Simulation summary

α-cristobalite SiO2(101) with 4.9 single silanols per nm², etch step (*NH)2(*O)SiF + H2O(g) → (*NH)(*O)SiF(OH) + *NH2 (H2O breaking the Si-N back bond; NH in place of two of the site's O neighbours), 1.63 nm² cell
functional: RPBE//r2SCAN+rVV10
remark: not checked against measurements
adsorption energy of the reactant in the initial state, negative when bound: -0.33 eV
reaction energy from the separated reactants to the product: 0.73 eV

unpassivated Si(111)-2×2 surface with silicon adatoms, reaction SiH4(g) → SiH3* + H* (dissociative adsorption; SiH3 goes to the Si rest atom and H to the Si adatom) at an adatom and the nearest rest atom (bare Si and bare Si), A = 1.54 nm² per surface cell
functional: rev-vdW-DF2//r2SCAN+rVV10
remark: not checked against measurements
ΔE_ads before reaction (negative if bound): -0.27 eV
reaction energy relative to the separated reactants: -1.70 eV

Si₀.₅Ge₀.₅(100)-(2×1), with one Cl on each dimer atom, etch step (*Si)2(*SiCl)GeCl + Cl2(g) → (*Si)2GeCl2 + *SiCl2 (Cl2 breaking the Ge-Si dimer bond), initial bond lengths at one Ge site: Ge–Cl 2.16 Å, Ge–Si 2.40, 2.41, 2.46 Å, cell area 1.22 nm²
functional: HSE06-D3(BJ)//r2SCAN+rVV10 with a ωB97M-V cluster correction
remark: not checked against measurements; one random arrangement of the alloy
adsorption energy of the reactant in the initial state, negative when bound: -0.18 eV
reaction energy from the separated reactants to the product: -1.70 eV

β-Si₃N₄(0001) surface with 6.0 NH₂/nm² and 6.0 NH/nm², reaction N-H* + GaMe3 → N-GaMe2* + CH4 (first ligand exchange), A = 1.50 nm² per surface cell
functional: rev-vdW-DF2//r2SCAN+rVV10
remark: not checked against measurements
ΔE_ads before reaction (negative if bound): -0.89 eV
reaction energy ΔE, separated reactants → separated products: -0.90 eV
reaction energy excluding product desorption (separated reactants to adsorbed products): -1.01 eV
product desorption energy: 0.11 eV